Computed values

With r²SCAN+rVV10, we obtain for tetragonal PdRb2I2Br4 (I4/mmm) a m_e* (DOS) of 0.41 m₀, an effective conduction band density of states (300 K) of 6.5e+18 per cm³, an E_CB2 − E_CB1 of 0.79 eV, a hole mass of 1.1 m₀, a hole DOS effective mass of 4.1 m₀ and an effective density of states for holes at T = 300 K of 2.1e+20 per cm³.
With r2SCAN, we obtain for orthorhombic SnCa2S4 (Pbam) a m_e* (DOS) of 0.37 m₀, an effective conduction band density of states (300 K) of 5.6e+18 per cm³, an E_CB2 − E_CB1 of 1.48 eV, a hole mass of 1.4 m₀, a hole DOS effective mass of 3.0 m₀ and an effective density of states for holes at T = 300 K of 1.3e+20 per cm³.
Calculations on orthorhombic Cr10BaO15 (Cmce) with r²SCAN+U yield a m_e* (DOS) of 6.0 m₀, an effective conduction band density of states (300 K) of 3.7e+20 per cm³, an energy of the next same-spin conduction band above the lowest conduction band of 0.00 eV, a hole mass of 17 m₀, a hole DOS effective mass of 9.0 m₀ and an effective density of states for holes at T = 300 K of 6.8e+20 per cm³.
With r²SCAN+U, we obtain for SrMn2F6 (C2/m) a m_e* (DOS) of 0.59 m₀, an effective conduction band density of states (300 K) of 1.1e+19 per cm³, an energy of the next same-spin conduction band above the lowest conduction band of 1.70 eV, a hole mass of 14 m₀, a hole DOS effective mass of 14 m₀ and an effective density of states for holes at T = 300 K of 1.4e+21 per cm³.
Calculations on monoclinic ZrHfCa2N4 (P2/m) with r2SCAN yield a m_e* (DOS) of 0.71 m₀, an effective conduction band density of states (300 K) of 1.5e+19 per cm³, an E_CB2 − E_CB1 of 0.01 eV, a hole mass of 0.52 m₀, a hole DOS effective mass of 0.86 m₀ and an effective density of states for holes at T = 300 K of 2e+19 per cm³.
Calculations on orthorhombic barium pyroborate (Immm) with r2SCAN yield a m_e* (DOS) of 0.58 m₀, an effective conduction band density of states (300 K) of 1.1e+19 per cm³, an E_CB2 − E_CB1 of 0.91 eV, a hole mass of 2.0 m₀, a hole DOS effective mass of 2.5 m₀ and an effective density of states for holes at T = 300 K of 9.9e+19 per cm³.
Calculations on hexagonal Mg3Sr4F14 (P-62m) with r2SCAN yield a m_e* (DOS) of 0.54 m₀, an effective conduction band density of states (300 K) of 1e+19 per cm³, an E_CB2 − E_CB1 of 1.90 eV, a hole mass of 10 m₀, a hole DOS effective mass of 13 m₀ and an effective density of states for holes at T = 300 K of 1.2e+21 per cm³.
With r2SCAN, we obtain for monoclinic Na2S2O5 (P2_1/c) a m_e* (DOS) of 2.8 m₀, an effective conduction band density of states (300 K) of 1.2e+20 per cm³, an E_CB2 − E_CB1 of 0.00 eV, a hole mass of 47 m₀, a hole DOS effective mass of 22 m₀ and an effective density of states for holes at T = 300 K of 2.6e+21 per cm³.
With r²SCAN+rVV10, we obtain for CeInSiS4 (P-1) a m_e* (DOS) of 28 m₀, an effective conduction band density of states (300 K) of 3.6e+21 per cm³, an energy of the next same-spin conduction band above the lowest conduction band of 0.00 eV, a hole DOS effective mass of 24 m₀, an effective density of states for holes at T = 300 K of 2.9e+21 per cm³ and a VB1–VB2 splitting in the spin channel of the VBM of 0.03 eV.
With r2SCAN, we obtain for monoclinic Ni3Sr8N8 (C2/m) a m_e* (DOS) of 8.6 m₀, an effective conduction band density of states (300 K) of 6.3e+20 per cm³, an energy of the next same-spin conduction band above the lowest conduction band of 0.00 eV, a hole mass of 2.1 m₀, a hole DOS effective mass of 4.4 m₀ and an effective density of states for holes at T = 300 K of 2.3e+20 per cm³.
Calculations on beta-lithium antimonide with r2SCAN yield a m_e* (DOS) of 0.81 m₀, an effective conduction band density of states (300 K) of 1.8e+19 per cm³, an E_CB2 − E_CB1 of 2.23 eV, a hole mass of 0.36 m₀, a hole DOS effective mass of 2.8 m₀ and an effective density of states for holes at T = 300 K of 1.2e+20 per cm³.
Calculations on monoclinic FeCo3O8 (Cc) with r²SCAN+U yield a m_e* (DOS) of 5.7 m₀, an effective conduction band density of states (300 K) of 3.4e+20 per cm³, an energy of the next same-spin conduction band above the lowest conduction band of 0.09 eV, an energy separation to the opposite-spin conduction band minimum of 1.14 eV, a hole mass of 7.3 m₀ and a hole DOS effective mass of 6.1 m₀.